Computed values

crystal	symmetry	system	functional	remark	result
rutile SnO2	P42/mnm	Al on the Sn site (Al_Sn), charge -1, atom: Sn with 6 O at 2.05 to 2.10 Å, 3.1 Å from the defect	r2SCAN ΔSCF	such values missed their lab check, which had only other elements	core-level Sn 3d binding-energy shift (relative to the perfect crystal) -0.39 eV; initial-state part of the Sn 3d shift (relative to the perfect crystal) -0.39 eV; final-state (screening) part of the Sn 3d shift (relative to the perfect crystal) 0.00 eV
diamond cubic Si	Fd-3m	Te at a substitutional site neighboring Sn at a substitutional site (Te_Si–Sn_Si), charge +2, atom: Sn with 3 Si at 2.52 Å and 1 Te at 2.83 Å, part of the defect	r2SCAN ΔSCF	such values missed their lab check, which had only other elements; one k-point can split like atoms by about 0.3 eV	core-level Sn 3d binding-energy shift (relative to Sn on Si's site at charge 0) 1.19 eV; initial-state part of the Sn 3d shift (relative to Sn on Si's site at charge 0) 1.18 eV; final-state (screening) part of the Sn 3d shift (relative to Sn on Si's site at charge 0) 0.01 eV